{"formula": "loss of one F atom from adsorbed PF3 to the Al/Rh-terminated RhAl(110) surface, leaving PF2* and F*", "xc": "rev-vdW-DF2", "dTS(P-F), breaking bond [Å]": 2.62, "magnitude of the imaginary frequency at the transition state in the rigid-slab approximation [cm-1]": 116, "transition-state net Bader charge of the adsorbate [e]": -0.68, "ΔE_ZPE‡ for the forward reaction [eV]": -0.06}
{"formula": "Br on S's site in free-standing monolayer 2H-MoS2", "xc": "HSE06", "remark": "such values missed their lab check", "trap level Et − Ev (+/0) [eV]": 1.36, "trap depth Ec − Et (+/0) [eV]": 0.86, "charge-state transition energy E(+1/0) on the absolute vacuum scale [eV]": -5.01, "trap level Et − Ev (0/-) [eV]": 2.29, "trap depth Ec − Et (0/-) [eV]": -0.06, "charge-state transition energy E(0/-1) on the absolute vacuum scale [eV]": -4.09}
{"formula": "gas-phase dissociation GaMe2(SH)⁺ → GaMe2⁺ + SH", "xc": "ωB97M-V//ωB97X-D3(BJ)", "remark": "not checked against measurements", "dissociation energy at 0 K [eV]": 0.75}
{"formula": "BN", "sg": "F-43m", "case": "Tl on B's site at the intrinsic stacking fault on (111), charge 0", "xc": "PBEsol on r2SCAN geometries", "remark": "not checked against measurements", "E_seg at the site nearest the fault plane, negative for binding [eV]": -0.514}